According to binary-encounter-Bethe (BEB) theory on Hartree-Fock orbitals with an ωB97M-V threshold, gaseous InMe(NMe3) (name: methyl(trimethylamine)indium) (remark: not checked against measurements) has a total electron-impact ionization cross section at 50 eV of 17.3 Å², a total electron-impact ionization cross section at 70 eV of 18.2 Å², a total electron-impact ionization cross section at 100 eV of 17.6 Å², a total electron-impact ionization cross section at 200 eV of 14.1 Å², a total electron-impact ionization cross section at 500 eV of 8.36 Å² and a total electron-impact ionization cross section at 1000 eV of 5.11 Å².
At the binary-encounter-Bethe (BEB) theory on Hartree-Fock orbitals with an ωB97M-V threshold level, gaseous GeH2(py) (name: dihydrido(pyridine)germanium) (remark: not checked against measurements) shows a total electron-impact ionization cross section at 50 eV of 16.1 Å², a total electron-impact ionization cross section at 70 eV of 16.6 Å², a total electron-impact ionization cross section at 100 eV of 15.8 Å², a total electron-impact ionization cross section at 200 eV of 12.3 Å², a total electron-impact ionization cross section at 500 eV of 7.07 Å² and a total electron-impact ionization cross section at 1000 eV of 4.26 Å².